First-principles data

CsNa2AsO4 (I-42m, tetragonal) | DFT (r2SCAN) (remark: doubtful) | orientationally averaged effective hole mass (harmonic average): 1.915 m₀
C20H10N2 (P-1, triclinic), P = 6 GPa | PBEsol+D3 | orientationally averaged effective hole mass (harmonic average): 2.173 m₀
Mg2PN3 (Cmc21) | DFT (r2SCAN) | orientationally averaged effective hole mass (harmonic average): 1.161 m₀
BiOF (R-3m), +3% shear strain between [1-100] and [0001] | HSE06+D3 (remark: doubtful) | orientationally averaged effective hole mass (harmonic average): 1.633 m₀
CaInAlSe4 (I-4) | DFT (PBEsol) (remark: doubtful: it relaxed to a cell whose proportions differ from the given one's by over 8%) | orientationally averaged effective hole mass (harmonic average): 1.101 m₀
C5H4N2O3S2 (P-1, triclinic), P = 2 GPa | rVV10 (remark: doubtful: the cell isn't fully relaxed) | orientationally averaged effective hole mass (harmonic average): 1.631 m₀
C2I4O2Pt2 (C2/c, monoclinic), -1.5% isotropic strain within the (001) plane | DFT (r2SCAN) (remark: doubtful) | orientationally averaged effective hole mass (harmonic average): 2.151 m₀
Pb4SnSe3Te2 (R-3m) | DFT (r2SCAN) (remark: doubtful) | orientationally averaged effective hole mass (harmonic average): 0.113 m₀
PbZnSeTe (P3m1) | DFT (PBEsol) | orientationally averaged effective hole mass (harmonic average): 0.340 m₀
AlGaSSe2 (Cm, monoclinic), ordered Cm structure with 57% unlike-atom pairs | DFT (r2SCAN) | orientationally averaged effective hole mass (harmonic average): 1.184 m₀ | energy relative to the ordered Cc structure: -1.039 meV atom⁻¹
CsRbI2O6 (Pm, monoclinic) | DFT (PBEsol) | orientationally averaged effective hole mass (harmonic average): 0.686 m₀ | median of the optical transition energies: 7.013 eV
C4H16Cl6N2Pt (Immm, orthorhombic) | HSE06+D3(BJ) (remark: doubtful) | orientationally averaged effective hole mass (harmonic average): 5.198 m₀
K2MgI4 (Cmmm, orthorhombic) | rMGGAC | orientationally averaged effective hole mass (harmonic average): 1.037 m₀
beta-acetonitrile (C2H3N) (Cmc21), at 2 GPa | r2SCAN+D4 | orientationally averaged effective hole mass (harmonic average): 1.500 m₀
pyrite platinum pernitride | vdW-DF-cx | orientationally averaged effective hole mass (harmonic average): 0.279 m₀
B7N4P3 (I-4m2, tetragonal), +2% strain applied along the [100] axis | DFT (PBEsol) (remark: doubtful) | orientationally averaged effective hole mass (harmonic average): 0.295 m₀
CH4 (methane) (I-43m, cubic), P = 0.5 GPa | TASK (remark: doubtful) | orientationally averaged effective hole mass (harmonic average): 2.067 m₀
GaAlAs2 (Cm, monoclinic) | LAK | orientationally averaged effective hole mass (harmonic average): 0.266 m₀
YGa2AlN4 (I-4, tetragonal) | DFT (PBEsol) | orientationally averaged effective hole mass (harmonic average): 1.734 m₀ | Hill-averaged shear modulus GH: 58.49 GPa | modulus of elasticity (Hill average): 156.8 GPa | elastic tensor component C11: 224.9 GPa | elastic tensor component C12: 132.7 GPa
Y4GaAlN6 (C2/m, monoclinic), in the Y4GaScN6 lattice | DFT (PBEsol) | orientationally averaged effective hole mass (harmonic average): 0.428 m₀
C2H4N2NiO4 (P21/c, monoclinic) | r2SCAN+rVV10 (remark: not the ground state) | orientationally averaged effective hole mass (harmonic average): 4.706 m₀ | maximum local spin moment: 1.682 μ_B
Sn4Hg2S3Te3 (Pm, monoclinic), P = 2 GPa | r2SCAN+rVV10 | orientationally averaged effective hole mass (harmonic average): 0.370 m₀
MgHg2Zn3Te6 (Pmm2), at 4 GPa | HLE17 | orientationally averaged effective hole mass (harmonic average): 0.281 m₀
Si3Ge5O16 (P1, triclinic), P = 6 GPa | vdW-DF2 (remark: doubtful) | orientationally averaged effective hole mass (harmonic average): 4.032 m₀
C4H10Te (P1, triclinic) | MS-PBEl | orientationally averaged effective hole mass (harmonic average): 3.555 m₀
3R-copper indium oxide, [1-100]–[11-20] shear strain: +4.5% | HISS (remark: doubtful) | orientationally averaged effective hole mass (harmonic average): 1.990 m₀
YZrNO2 (I212121, orthorhombic) | mBJ | orientationally averaged effective hole mass (harmonic average): 1.191 m₀
Pb4GeS5 (I4) | mBEEF | orientationally averaged effective hole mass (harmonic average): 0.225 m₀
C7H3ClN2O2 (P-1), at 6 GPa | HSE06+D3(BJ) (remark: doubtful) | orientationally averaged effective hole mass (harmonic average): 2.957 m₀
Fr3YLu2S6 (C2/m, monoclinic) | DFT (PBEsol) | orientationally averaged effective hole mass (harmonic average): 0.549 m₀
XeF2 (xenon difluoride) (I4/mmm, tetragonal) | DFT (LDA) | orientationally averaged effective hole mass (harmonic average): 1.131 m₀
Mg2CdS2Te (Cmc21, orthorhombic), +4.5% biaxial strain parallel to (001), zero out-of-plane strain | DFT (r2SCAN) (remark: doubtful) | orientationally averaged effective hole mass (harmonic average): 2.118 m₀